At the HSE06 level, a Ga vacancy near the interface of Al2O3 on In0.5Ga0.5As(110) (1.0 Å into the In0.5Ga0.5As from interface 1, the upper (110) face of In0.5Ga0.5As against Al2O3, at a site bonded to 3 As + 1 O) (remark: one site in one model; one charge is only metastable; includes a wider rearrangement of the stack; not converged with the cell's size; this method missed its lab check; includes rebonding) shows a vertical CTL from q = 0 to q = -1 with respect to the In0.5Ga0.5As VBM of 0.44 eV, an E_relax after vertical transition (0 → -1) of 0.51 eV and an offset ΔQ of the potential energy minima in the configuration coordinate diagram, 0/-1 of 6.0 amu^½ Å.